Formula	Space group	Method	Calculated widest band gap in the vicinity of the Fermi level [eV]	Calculated ε(lowest unoccupied) − ε(highest occupied) [eV]
InSiTe₃	P3̄1m, no. 162	GAM	0.486	0.486